Calculated properties

DFT-r2SCAN run on monoclinic PtSr2Si2 in C2/m finished: mean interband ε2 from 800 to 2500 nm = 16
DFT-r2SCAN run on monoclinic Ru2Sc5 in C2/c finished: mean interband ε2 from 800 to 2500 nm = 38
DFT-r2SCAN run on tetragonal PtCaAs in I41md finished: mean interband ε2 from 800 to 2500 nm = 18
DFT-r2SCAN run on orthorhombic VErB4 in Pbam finished: mean interband ε2 from 800 to 2500 nm = 27
DFT-r2SCAN run on orthorhombic RuSc2B6 in Pbam finished: mean interband ε2 from 800 to 2500 nm = 17
DFT-r2SCAN run on hexagonal Zn3Ir2Ti3 in P-62m finished: mean interband ε2 from 800 to 2500 nm = 47
DFT-r2SCAN run on Zr3O in P6322 finished: mean interband ε2 from 800 to 2500 nm = 33
DFT-r2SCAN run on monoclinic Rh4Si3As in Pm finished: mean interband ε2 from 800 to 2500 nm = 7.7
DFT-r2SCAN run on SrNi4Ge6 in I-42m finished: mean interband ε2 from 800 to 2500 nm = 36
DFT-r2SCAN run on PbTaSe2 in P-6m2 finished: mean interband ε2 from 800 to 2500 nm = 11
DFT-r2SCAN run on monoclinic Pd3RhB2 in C2/m finished: mean interband ε2 from 800 to 2500 nm = 30
DFT-r2SCAN run on ScHfAs2 in R-3m finished: mean interband ε2 from 800 to 2500 nm = 7.6